Calculated properties

Task: estimate the scalar-relativistic r²SCAN result for the N + Sb system (two neutral atoms in free space) (lowest unrestricted SCF solution located).
Answer: expectation value of the total spin-squared operator S² at r = 0.45 Å 2.01, expectation value of the total spin-squared operator S² at r = 0.5 Å 2.01, expectation value of the total spin-squared operator S² at r = 0.6 Å 2.00, expectation value of the total spin-squared operator S² at r = 0.7 Å 2.01, expectation value of the total spin-squared operator S² at r = 0.8 Å 2.01 and expectation value of the total spin-squared operator S² at r = 0.9 Å 2.01

Task: estimate the r²SCAN on HSE06 geometries result for Al substituting for Ga paired with a native N interstitial in GaN (gallium nitride) (charge 0, spin 1/2, about C1 symmetry, nucleus: Ga with 4 N at 1.91 to 1.96 Å, 4.42 Å from the atom with the most spin).
Answer: ⁶⁹Ga quadrupole coupling constant 6.70 MHz and N↑ − N↓ in the atom's Voronoi cell 0.003 electrons

Task: estimate the PBEsol on r²SCAN+rVV10 geometries result for a short-circuited metal-insulator-metal stack (metal: Pt(111), insulator: wurtzite Al₀.₆₇Sc₀.₃₃N(0001)) (8 cation planes thick, ordered alloy with zigzag chains of the rarer cation, fcc Pt strained to fit the film, abrupt single-domain model, with 1/3 N added for each outermost cation at its top interface, polarized toward the top interface) (remark: not checked against measurements).
Answer: out-of-plane electric field in the film (negative when opposite to the polarization) 2.0 MV/cm

Q: What does ωB97M-V//r²SCAN+rVV10 give for the reaction Mg* + 2 F* + CH3OH(g) → Mg vacancy + MgF(OCH3)(g) + HF(g) at a top Mg atom (originally bonded to 5 F) on MgF₂(110) facet (surface area of 1.58 nm² per cell) (remark: r2SCAN+rVV10 missed its lab check on which materials etch)?
A: The overall reaction energy, normalized per atom removed is 6.61 eV.

Q: What does PBEsol give for the band of the bend of SiH bonded to three Si (4 modes per cell) at the reacting site before the step BH3(g) → BH2* + H* (at two bonded surface atoms (bare Si and bare Si)) on otherwise H-saturated Si(110) surface (in-plane cell area of 1.3 nm²) (remark: not checked against measurements; rough, from few k-points)?
A: The in-plane infrared intensity I_x + I_y per cell is 1100 km/mol.

Task: estimate the a collision-limit estimate on ωB97M-V//PBE0-D3(BJ) result for the gas-phase reaction Ni(guan)2 → Ni(guan) + guan (guan: N,N'-diisopropyl-2-dimethylamidoguanidinato) (remark: not checked against measurements; a ground state's spin is unsure).
Answer: upper-bound log10 k(p→∞) at 200 °C, with k in s⁻¹ -16.9, upper-bound log10 k(p→∞) at 300 °C, with k in s⁻¹ -10.0 and upper-bound log10 k(p→∞) at 400 °C, with k in s⁻¹ -5.2

Task: estimate the LDA on r²SCAN+rVV10 geometries result for a free-standing (110) slab of polar orthorhombic (Pca21) Hf₀.₅Zr₀.₅O₂ with 8 cation layers (c is the polar axis, cation planes alternate between Hf and Zr, in-plane strain -1.5% (biaxial), nothing adsorbed) (remark: not checked against measurements).
Answer: E_surf (mean of both faces, relative to the equally strained crystal) 1.87 J/m², energy relative to the unstrained bulk monoclinic (P21/c) phase 561.1 meV per cation, relative energy of the identically strained bulk counterpart (unstrained monoclinic P21/c bulk taken as zero) 41.0 meV per cation and absolute electrostatic potential energy difference between the vacuum regions on either side of the slab 0.01 eV

Task: estimate the RPBE//rev-vdW-DF2 result for Al(Me-amd) adsorbed on Al/Sc-terminated Al3Sc(111) (Me-amd: N,N'-dimethylacetamidinate) (remark: the same calculation in rev-vdW-DF2 missed its lab check).
Answer: energy of formation from Al(s), CH₄(g), NH₃(g) and H₂(g) 4.53 eV

Q: What does PBEsol give for interstitial N at the Σ11 (113)[1-10] symmetric tilt grain boundary in fluorite NiSi2 (one solute atom per 0.72 nm²) (remark: not checked against measurements)?
A: The interstitial segregation energy from bulk NiSi₂ at the lowest-energy segregation site (negative if exothermic) is -1.70 eV.

Task: estimate the r2SCAN result for an N vacancy near the interface of SiO₂ on the polar faces of GaN (3.9 Å into the GaN from interface 1, the Ga face, (0001), of GaN against SiO2, total charge +2, reaction: H in the N vacancy → the vacancy + H on a nearby anion) (remark: one path at one site in one model; only H's modes are counted; not checked against measurements).
Answer: zero-point energy contribution to the forward reaction barrier for hydrogen (¹H) -0.004 eV, ΔE_ZPE‡ (forward, D) -0.003 eV, ΔZPE of the reverse barrier with hydrogen -0.166 eV, zero-point energy correction to the reverse barrier for deuterium -0.117 eV, reaction-energy shift from zero-point motion for ¹H 0.162 eV and ΔZPE of reaction for D 0.114 eV

Q: What does r2SCAN give for a Zn atom (neighbours O at 1.92, 1.95, 1.96 and 2.00 Å; nearest metal Zn at 2.80 Å) in a-In–Ga–Zn–O with cation ratio In:Ga:Zn = 3:1:2 (quenched sample no. 4, free of defects) (remark: not checked against measurements; a learned potential made the glass)?
A: The initial-state chemical shift of the Zn 1s binding energy from its mean in the defect-free film is -0.07 eV.

Task: estimate the HSE06 ΔSCF result for a Si atom (bonded to 3 Si at 2.35 to 2.41 Å; 0.0 Å from the defect's centre; 0.9 Å into the Si from the interface) at a Si dangling bond (backed by three Si, a model of the Pb1 centre) (charge -1; 0.9 Å into the Si from the interface) in a stack of SiO2 on Si(001) (model 2) (remark: atoms' shifts narrowly missed their lab check; one small model of the interface; the frozen core made Si's shifts 12% too large in test molecules).
Answer: Si 2p XPS chemical shift from the mean binding energy inside the defect-free silicon -1.53 eV

Q: What does r2SCAN give for the O atom (of those within 4 Å) whose 1s level changes most at interstitial H (charge -1) in amorphous InGaZnO4 (cooled at 270 K/ps) (remark: such values missed their lab check; a learned potential made the glass; some sites aren't minima in HSE06; some sites include a lasting rearrangement of the glass; most sites probably have a lower form)?
A: The mean absolute ¹⁷O NQCC (C_Q) of 32 oxygen sites is 4.16 MHz, the lower end of the range of ¹⁷O C_Q magnitudes across 32 sites is 1.65 MHz, the highest absolute value of C_Q(¹⁷O) across 32 sites is 6.39 MHz, the SD (1σ) of abs(C_Q) for ¹⁷O over 32 sites is 1.54 MHz, the mean magnitude of the ¹⁷O quadrupolar coupling constant C_Q over the 3 sites coordinated by 1 Ga and 3 Zn is 2.74 MHz and the mean magnitude of the ¹⁷O quadrupolar coupling constant C_Q over the 6 sites coordinated by 2 In and 1 Ga is 5.17 MHz.

Q: What does r2SCAN give for interstitial O at the asymmetric 52.2° grain boundary (3 -4 0)/(2 -11 10) (Σ75) in CsCl-type RuAl (site ranked 1 of 127 from the most stable by a learned potential, 0.75 solute atoms per nm²)?
A: The minimum O-Al distance is 1.78 Å, the Bader partial charge on the O solute is -1.50 e and the atomic volume of the O solute (Voronoi) is 11.8 Å³.

Task: estimate the r2SCAN result for an H atom (neighbours Zn at 1.63 Å (which has 3 O), Ga at 1.83 Å (4 O); nearest O at 2.42 and 2.43 Å) at an O vacancy holding one H (charge 0; as H on metal; the missing O was bonded to 2 Ga and 2 Zn; nearest metals Zn at 1.4 Å, Ga at 1.9 Å, Ga at 2.3 Å, Zn at 2.6 Å and Zn at 3.0 Å) in a-In–Ga–Zn–O with cation ratio In:Ga:Zn = 1:1:4 (remark: a learned potential made the glass; this form is never the stable one in HSE06).
Answer: s contribution to the local spin moment in the PAW sphere 0.031 electrons

Q: What does DD-PBE0 on HSE06 geometries give for interstitial B in monoclinic HfO2 (P21/c) (charge 0, spin 1/2, about C1 symmetry, nucleus: Hf with 7 O at 2.04 to 2.23 Å, 2.97 Å from the atom with the most spin) (remark: hardly checked against measurements for such a metal; this charge is never the stable one; the orbital term is left out, and may be large; the isotropic part lacks core polarization)?
A: The ¹⁷⁷Hf Fermi contact hyperfine interaction is 25.9 MHz and the ¹⁷⁷Hf dipolar HFC A_dip (A∥ = A_iso + 2A_dip) is 1.34 MHz.

Q: What does rev-vdW-DF2//r²SCAN+rVV10 give for the reaction Ti* + 2 Al(CH3)3(g) → [2 Al in Ti's place, with 2 CH3 adsorbed]* + Ti(CH3)4(g) at a top Ti atom (originally bonded to 5 O) on clean TiO₂(110) (rutile) (surface area of 1.15 nm² per cell) (remark: not checked against measurements; a state may be metastable; sensitive to the slab's thickness; the new atom lies far from the old one's site)?
A: The reaction energy of the conversion is -1.37 eV.

Task: estimate the rev-vdW-DF2 result for SiF adsorbed on Si-terminated C54-TiSi2(111) precovered with 17.6 Si per nm² (1.36 nm² cell) (remark: this method missed its lab check on clean surfaces; the surface itself rearranges; the layer rearranges into a lower form than its reference; the layer has a lower arrangement that the search missed; the search may have missed a lower arrangement of the layer).
Answer: E_form (ref. HF(g), SiH₄(g), H₂(g)) -1.65 eV

Q: What does a mean-field microkinetic model on optB88-vdW//rev-vdW-DF2 (worse than guessing on published processes) give for IrSi growth on Si-terminated IrSi(011) (unit cell with b < a < c) by thermal ALD with IrH(PF₃)₄ dosed first and SiH₃CH₃ second (doses: 10 Pa for 2 s then 100 Pa for 10 s, with 5 s purges) (remark: this model missed its lab check; growth from the precursor alone may be false; no growth of IrSi, with solid C favoured; that may be false, as this functional puts deposition too far uphill)?
A: The net GPC (Ir, 100 °C) is 0.00 atoms/nm² and the net GPC (Si, 100 °C) is 0.00 atoms/nm².

Q: What does PBEsol on rescaled r²SCAN geometries give for a free-standing 0.75 nm thick (110) film of TiN (Fm-3m) (5 atomic layers, 300 K, current along [1-10]) (remark: not checked against measurements)?
A: The width-normalized ballistic conductance at ΔE_F = -0.2 eV is 8.21 G₀/nm, the width-normalized ballistic conductance at ΔE_F = -0.1 eV is 8.21 G₀/nm, the width-normalized ballistic conductance at ΔE_F = +0.1 eV is 9.58 G₀/nm and the width-normalized ballistic conductance at ΔE_F = +0.2 eV is 9.07 G₀/nm.

Q: What does ωB97M-V/SMD//B3LYP-D4 give for SiF₃–OSiH₃ + H2O (aqueous Si–O cleavage assisted by NH₃, SiO₂ cluster model) (associative pathway, 3 additional explicit waters, etchant concentration 1 mol/L) (remark: this method missed its lab check)?
A: The overall free-energy barrier ΔG‡ (25 °C, largest climb from the reactants or any earlier minimum) is 59.7 kJ/mol and the log10 of the per-bond transition state theory rate in s⁻¹ at 25 °C in 1 M etchant is 2.3.

Task: estimate the r²SCAN-D4//ωB97X-D3(BJ) result for gas-phase negative ion formation via e⁻ + SiFBr → SiF⁻ + Br (remark: not checked against measurements).
Answer: thermochemical threshold at 0 K 2.95 eV

Task: estimate the harmonic transition-state theory on rev-vdW-DF2 result for SiH₂Cl(ads) → SiHCl(ads) + H(ads) on the Mo(111) surface (remark: this method missed its lab check on barriers; only an estimate, as no saddle converged; a reactant or product has no intact minimum; further bonds break past the saddle).
Answer: log10 of the rate constant of the forward reaction in s⁻¹ at 200 °C 11.3, log10 of the rate constant of the forward reaction in s⁻¹ at 300 °C 11.7 and log10 of the rate constant of the forward reaction in s⁻¹ at 400 °C 11.9

Task: estimate the one-shot HSE06 on r²SCAN+rVV10 orbitals and geometries result for a freestanding rutile-type SnO₂ (P42/mnm) nanosheet with (101) faces and a thickness of 6 cation layers (after adsorption of 1 NH₃ per 27 Å² on each of the two surfaces) (remark: not checked against measurements; sensitive to the arrangement of H; the k-mesh can miss a band edge).
Answer: ionisation energy I (mean of top and bottom faces) 5.98 eV

Task: estimate the PBEsol on rescaled r²SCAN geometries result for B trapped at a vacancy in Rh (Fm-3m) (remark: not checked against measurements).
Answer: log10 of the vacancy concentration per host atom required to trap 50% of the B at 100 °C -12.0, log10 of the vacancy concentration per host atom required to trap 50% of the B at 400 °C -7.2 and log10 of the vacancy concentration per host atom required to trap 50% of the B at 800 °C -5.0

Q: What does scalar-relativistic LDA give for an isolated pair of neutral Ge and Mo atoms (lowest electronic state found, head-on collision, by centre-of-mass energy) (remark: not checked against measurements)?
A: The r_min(E = 1 eV) is 1.768 Å, the r_min(E = 3 eV) is 1.698 Å, the r_min(E = 10 eV) is 1.550 Å, the r_min(E = 30 eV) is 1.350 Å, the r_min(E = 100 eV) is 1.086 Å and the r_min(E = 300 eV) is 0.843 Å.

Task: estimate the r2SCAN result for an O atom (bonded to 3 Ga; 3.29 Å from the defect) at interstitial H (charge +1; as a hydroxyl; nearest metals Ga at 2.5 Å, Ga at 2.5 Å, Ga at 2.7 Å, Ga at 2.8 Å and Ga at 3.1 Å) in amorphous In-Ga-O with In:Ga = 1:5 (remark: such values missed their lab check; a learned potential made the glass).
Answer: C_Q(¹⁷O) 5.44 MHz and asymmetry parameter η of the electric field gradient tensor 0.18

Q: What does r2SCAN give for Se on N's site in alpha-Si3N4 (P31c) (on the 6c site with 3 Si neighbours at a mean 1.73 Å)?
A: The net atomic charge of Se from Bader analysis, defect charge state +1 is -1.45 e, the net atomic charge of Se from Bader analysis, defect charge state -1 is -1.41 e, the net atomic charge of Se from Bader analysis, defect charge state -2 is -1.21 e and the net atomic charge of Se from Bader analysis, defect charge state -3 is -1.14 e.

Task: estimate the optB88-vdW//rev-vdW-DF2 result for the dissociation of adsorbed CH₃C(CH₃)CH₃ into adsorbed CH₃C(CH₂)CH₃ and H on Mo/N-terminated β-Mo₂N(001) (remark: not checked against measurements).
Answer: reaction energy for separately adsorbed reactants and products -0.28 eV

Task: estimate the r²SCAN-D4//ωB97X-D3(BJ) result for gaseous SiMe2 (name: dimethylsilicon) (remark: not checked against measurements).
Answer: vertical IP 7.96 eV, adiabatic ionization potential 7.48 eV, EA_v 0.52 eV and vertical detachment energy (VDE) of the anion 0.72 eV

Task: estimate the ωB97M-V//r²SCAN+rVV10 result for the ligand transfer O* + NbF5 → O-NbF4* + F*, which hands F to a top Al atom (originally bonded to 3 O) on unmodified α-Al₂O₃(0001) surface (surface area of 1.37 nm² per cell) (remark: not checked against measurements; a higher saddle may lie on the way).
Answer: activation energy from the adsorbed state 0.11 eV, saddle-point energy relative to the separated reactants -4.29 eV, activation energy of the reverse reaction 0.15 eV and overall energy barrier (largest energy rise from any state to any later state) 0.11 eV

Q: What does HSE06 give for polar o-HfO₂ with 18.8% of the cations replaced by Sc and 4.69% of the O sites left vacant as compensation (zero external stress, one Hf₂₆Sc₆O₆₁ SQS supercell, one domain, index 1 for the long axis and 3 for the polar axis, pointing along P relative to fluorite) (remark: not checked against measurements; the polar phase is strongly distorted; a more distorted form of the stress-free polar phase is lower)?
A: The d31 is 0.6 pm/V, the d32 is -3.9 pm/V, the d15 is -0.9 pm/V and the d24 is 10.7 pm/V.